Within MACE-MPA-0 (machine-learned potential), Ni4GeSi3 (Pm, #6) ((001) biaxial strain, ε = -1.6%) is found to have a ΔE vs. the undeformed cell of 4.895 meV atom⁻¹ and a mean in-plane normal stress in the tension-positive convention of -4.024 GPa.